Calculations on an O atom (neighbours Ga at 1.86 Å (which has 4 O), Zn at 1.92 Å (3 O), In at 2.21 Å (5 O)) in low-density a-InGaZnO4 (ρ = 4.75 g/cm³) (melt-quench model no. 8, without defects, 1 eV smearing, energy calibration from the experimental ZnO peak position) with r²SCAN with half a core hole (remark: not checked against measurements; a learned potential made the glass) yield an O K-edge σ_abs at peak 1 of 5 of 1.24 Mb, a cross section at the 2nd of 5 maxima in the O K-edge NEXAFS of 0.93 Mb, an oxygen K-edge X-ray absorption cross section at peak 3 of 5 of 0.67 Mb, a σ_abs at the 4th of 5 O K-edge maxima of 0.53 Mb and a σ_abs at the 5th of 5 O K-edge maxima of 0.49 Mb. With r²SCAN with half a core hole, we obtain for an O atom (of a hydroxyl; neighbours Ga at 1.88 Å (which has 4 O), In at 2.15 Å (6 O); H at 0.988 Å; 0.99 Å from the defect) at interstitial H (charge +1; as a hydroxyl; nearest metals Ga at 2.4 Å, In at 2.5 Å, Ga at 2.5 Å, Ga at 2.8 Å and Ga at 3.0 Å) in amorphous InGaZnO_x (In/Ga/Zn molar ratio 2/3/1) (1 eV line broadening, absolute energy scale set by the measured peak of ZnO) (remark: not checked against measurements; a learned potential made the glass; includes a lasting rearrangement of the glass) an O K-edge σ_abs at peak 1 of 2 of 0.68 Mb and a cross section at the 2nd of 2 maxima in the O K-edge NEXAFS of 1.41 Mb.